When W2Mo2S5Se3 (space group Pm, monoclinic) (-1.2% strain applied along the [100] axis) is calculated with HSE06@PBE, the calculated minimum direct band gap is 1.683 eV. We ran r²SCAN on HfNb3O8 (space group Immm) (+1.2% biaxial strain in the (010) plane) and found that its DOS within ~0.4 eV of EF is 0.432 states/eV per atom, its strain energy per atom is 5.569 meV per atom and its average in-plane stress (tensile positive) is 6.330 GPa.